DFT results

MoTaN [P4/nmm], (101) slab, film 8.6 angstroms in thickness by PET-MAD-S 1.6 (machine-learned potential) -> E_surf 3.36 J m-2
TlAsTe2 [R3m], neutral As-on-Te antisite (site 2 of 2), 28-atom cell, from the pure elements by PBEsol -> ΔE_f 0.66 eV
Sn3PdLa3Ge2 [P-62m] by BEEF-vdW (remark: doubtful: it includes the strain energy of another functional's geometry) -> formation enthalpy -0.74 eV atom⁻¹
AlPt4La2Ge3 [P-4m2], Y_La defect, site fraction 1/8 by HISS (remark: doubtful: the cells may differ in a second way, such as a distortion that only some of them made, so their differences needn't come from the stated change) -> DOS near E_F (about ±0.4 eV) 0.349 states/eV per atom
AgBa4Ge [C2/c] by HSE06 (remark: doubtful: it includes the strain energy of another functional's geometry) -> formation enthalpy -0.29 eV atom⁻¹
K2NiF4-type calcium orthosilicate, Sn_Ca defect, site fraction 1/10 by PBEsol -> substitution energy E_sub 5.11 eV
double perovskite WNiCa2O6, (010) slab, film 11.0 angstroms in thickness by HSE06 -> ionisation energy 6.38 eV
LaRhSn2 [Cmcm], (100) surface, 9.0 Å film by r2SCAN -> E_vac − E_F 3.76 eV
Al4Cu3PdLa2 [C222] by OFR2 -> DOS near E_F (about ±0.4 eV) 0.646 states/eV per atom
B20 AlPd, Zr_Pd defect, site fraction 1/16 by HSE06 (remark: doubtful) -> substitution energy E_sub 2.62 eV
AuIrRhRuMg4 [P2/m] by mBEEF (remark: doubtful: it includes the strain energy of another functional's geometry) -> formation enthalpy -0.37 eV atom⁻¹
Nb2HfSnS8 [P2/m], neutral Sn_S defect (next to 1 Nb and 2 Sn), 24-atom supercell by LDA -> DOS near E_F (about ±0.4 eV) 0.386 states/eV per atom
Ag5Pt4 [I4/mmm] by PET-OMAD-S (machine-learned potential) -> compression modulus 168 GPa
Sn4Si2Ge5N [Cm], close pair by HSE06 (remark: doubtful: it includes the strain energy of another functional's geometry) -> pairwise interaction energy ΔE_int (positive = repulsive) -1.914 eV
LaCuO3 [R-3c], Al substituting for Cu, 1 in 8 by PBEsol+DMFT -> maximum PM-phase persistent d-shell moment 0.368 μB, largest instantaneous d-shell magnetic moment 0.982 μB
SrB2F8 [C2/m], Al substituting for B, 1 in 8 by r2SCAN+D3(BJ)-ATM -> calculated largest eigenvalue gap in the neighborhood of the Fermi level 8.874 eV, calculated energy gap between occupied and unoccupied states 8.874 eV
NaHg [Cmcm], (001) surface, 10.3 Å film by r2SCAN+D4 -> DOS near E_F (about ±0.2 eV) 0.354 states/eV per atom
TiZr2HfS8 [P-3m1], P_S defect (site 1 of 4), site fraction 1/24 by HSE06+D3(BJ) -> calculated largest eigenvalue gap in the neighborhood of the Fermi level 0.880 eV
AlZnNi4 [C2/m], (100) slab, film 11.5 angstroms in thickness by HSE06 -> calculated band gap E_g 0.00 eV
PbO [Pnma], sheet, 4 layers by BEEF-vdW -> ionisation energy 4.74 eV
Al4Ga3P7 [Imm2] by r2SCAN -> lattice parameter a 3.868 Å, lattice parameter b 27.06 Å, c-axis lattice parameter 5.465 Å
Sr6RhPt [P-31c], Ag substituting for Pt, 1 in 4 by SevenNet-0 (machine-learned potential) -> substitution energy E_sub 1.51 eV
TiAuAlGa [Pmmm] by MS0 -> calculated band gap E_g 0.00 eV
Pd2TbGe2 [I4/mmm], (100) slab, film 8.4 angstroms in thickness by r2SCAN -> E_vac − E_F 4.24 eV
Cd5MgS2Te4 [P3m1], Sb_Te defect (site 3 of 4), site fraction 1/12 by PBEsol (remark: doubtful: the moment doesn't fit the electron count, so bands are partly filled on this k-mesh) -> total spin moment per cell 0.522 μB, largest atomic spin magnetic moment 0.113 μB
In2Ga2Se3Te [Pm] by AK13 -> hole eff. mass (directional harmonic avg.) 0.477 m_e
SnTi3 [Pm-3m], Ce_Ti defect, site fraction 1/24 by MACE-MPA-0 (machine-learned potential) -> substitution energy E_sub 0.62 eV
GaAuZr [P-6m2], (11-20) slab, film 4.3 angstroms in thickness by r2SCAN -> E_vac − E_F 4.42 eV
TiZrN2 [P-3m1], neutral Ti_Zr defect, relative to the pure elements, supercell of 32 atoms by PBEsol -> ΔE_f 0.15 eV
Al2ZrSi [I4/mmm], (100) slab, film 9.6 angstroms in thickness by HSE06 -> calculated band gap E_g 0.00 eV
Ca4OCl6 [P63mc], N_O defect, site fraction 1/4 by SevenNet-0 (machine-learned potential) -> substitution energy E_sub 5.35 eV
Mn2CuGe2 [P2/c], As_Ge defect (6-fold site), site fraction 1/12 by PBEsol -> lattice parameter a 3.956 Å, lattice parameter b 6.696 Å, c-axis lattice parameter 4.972 Å, average bond length at the dopant site (6 nearest neighbors) 2.432 Å, ΔV_atom/V_atom -0.114 %